Calculated properties

Formula & Case & Theory & Remark & NQCC C_Q for Ga-71 [MHz] \\
\hline
a-Ga-Zn-O (cation ratio Ga:Zn = 1:2) & Ga atom (bonded to 4 O; to 5 O without the defect; 2.75 Å from the defect) at interstitial H (charge -1; as a hydroxyl; nearest metals Ga at 2.3 Å, Zn at 2.4 Å, Ga at 2.7 Å, Ga at 2.8 Å and Zn at 2.9 Å) & LAK on r²SCAN geometries & such values missed their lab check; a learned potential made the glass; metals trap two of the electrons, and in HSE06 such forms are almost never as stable as charge +1 & -22.8 \\